According to r²SCAN, a neutral Au-on-Ge antisite (site 2 of 2) in K3AuGe4 in Pmmn (32-atom cell, from the pure elements) (remark: doubtful) has a formation energy of 1.5 eV.

According to GGA-PBEsol, Ba-site Rb (site 1 of 3) in Ba5SrO6 (barium strontium oxide) in C2/m, No. 12 (1 in every 10 substituted) has a unit-cell edge length a of 20.08 Å, a cell length b of 3.864 Å, a lattice parameter c of 6.693 Å, an average distance from the dopant site to its 6 nearest neighbors of 2.886 Å and a volume change per atom of -0.258 %.

At the MACE-MPA-0 (machine-learned potential) level, AsBaLi2MgO8P in P3, No. 143 shows a polycrystalline shear modulus in the Voigt-Reuss-Hill approximation of 50.49 GPa, an aggregate Young's modulus Y (VRH) of 126.1 GPa, a maximum zone-centre vibrational frequency of the computational cell of 986.5 1/cm, a mixing energy relative to Li2BaMgP2O8 and Li2BaMgAs2O8 in the P-3 structure of 2.761 meV per atom, a Poisson's ratio (Voigt–Reuss–Hill average) of 0.249 and a v_L (polycrystal) of 6.116 km/s.

According to r²SCAN, Sb substituting for Sn in PbSnF4 in C2221 (1 in 4) (remark: doubtful) has a total spin magnetic moment of the cell of 1 μ_B.

According to LDA, AsMgO6V in Cm, No. 8 (remark: doubtful: it includes the strain energy of another functional's geometry) has a formation energy of -2.2 eV atom⁻¹.

In experiments on PrCuO2 (R-3m), a = 3.752, c = 17.086 Å (delafossite). At the GGA-PBE level, PrCuO2 (praseodymium copper oxide) in R-3m, No. 166 shows a unit-cell edge length a of 3.746 Å, a lattice parameter c of 17.13 Å, a mass density of 5.657 g/cc, an average nearest-neighbor distance of 1.966 Å and a shortest nearest-neighbor distance of 1.823 Å.

When GaS (P63/mmc) is measured, the ionisation energy is 6.5 eV. According to PBE+D3(BJ), a 2D sheet of GaS (gallium sulfide) in R3m, No. 160 (layer count 4) has a VBM depth below vacuum of 5.7 eV.

At the HSE level, a sheet of Bi4Sb2Te9 in C2/m (2 layers) shows a VBM depth below vacuum of 5.2 eV.

At the rSCAN level, WMoTe4 in Pmma (remark: doubtful) shows an electron effective mass of 0.48 mₑ.

At the PBE+D3(BJ) level, a 2D sheet of NbWSe4 (niobium tungsten selenide) in Cm, No. 8 (layer count 3) shows a computed bandgap energy of 0.0 eV.

At the RPBE level, a (111) slab of Be2B (beryllium boride) (thickness ≈ 11 Å) shows an E_vac − E_F of 4.5 eV.

According to MS2, ordered Sn0.25Si0.5Ge0.25 in P3m1, No. 156 has a computed bandgap energy of 0.2 eV.